First-principles data

Calculations on electron carriers in Pd3S (space group Cmcm, orthorhombic) with HSE06+SOC yield a 300 K Seebeck coefficient when doped to 1e+18 carriers per cubic centimeter of 3 uV/K, a 300 K Seebeck coefficient when doped to 1e+19 carriers per cubic centimeter of 3 uV/K, a 300 K Seebeck coefficient when doped to 1e+20 carriers per cubic centimeter of 1 uV/K and a 300 K Seebeck coefficient when doped to 1e+21 carriers per cubic centimeter of -12 uV/K.

With r2SCAN+SOC, we obtain for electron carriers in Ge8Se7S (space group P-1, triclinic) (remark: The undoped crystal's own electrons and holes change the coefficient by 10 μV/K or more up to 10¹⁸ per cm³ at 900 K, and the second set's often at heavier doping and lower temperature too. Those values hang on the gap, and on giving electrons and holes the same relaxation time. r2SCAN usually makes a gap too narrow. HSE06 gives these bands a gap of 1.39 eV) a 300 K Seebeck coefficient when doped to 1e+18 carriers per cubic centimeter of -459 uV/K, a 300 K Seebeck coefficient when doped to 1e+19 carriers per cubic centimeter of -271 uV/K, a 300 K Seebeck coefficient when doped to 1e+20 carriers per cubic centimeter of -144 uV/K and a 300 K Seebeck coefficient when doped to 1e+21 carriers per cubic centimeter of -29 uV/K.